Simulation summary

Within r²SCAN+rVV10, EuHgSn [P63mc] is found to have a cell volume per atom of 27 Å³/atom.
K2NaAlSb2 [Ibam] was studied in GGA-PBE, where its cell volume per atom equals 33 Å³/atom.
Within r²SCAN, Ti2TaGaC2 [P6_3/mmc] is found to have a cell volume per atom of 13 Å³/atom.
Within r²SCAN, Zr4BeC4 [P3m1] is found to have a cell volume per atom of 12 Å³/atom.